Computed values

Task: estimate the r2SCAN result for a germanium substitutional on gallium in beta-HGaO<sub>2</sub> (substitution level 1/8).
Answer: substitution energy 3.0 eV

Task: estimate the SevenNet-l3i5 (machine-learned potential) result for As substituting for Sn (site 1 of 2) in SnGe3 (space group Pmn21) (1 in 8).
Answer: substitution energy 0.2 eV

Task: estimate the MACE-MPA-0 (machine-learned potential) result for an aluminum substitutional on zinc in ordered Mg<sub>0.75</sub>Zn<sub>0.25</sub>O (space group Pm-3m) (substitution level 1/4).
Answer: substitution energy -1.6 eV

Q: What does PET-OMat-S (machine-learned potential) give for a silver substitutional on cadmium in pseudocubic In<sub>2</sub>CdSe<sub>4</sub> (substitution level 1/4)?
A: The substitution energy is 1.5 eV.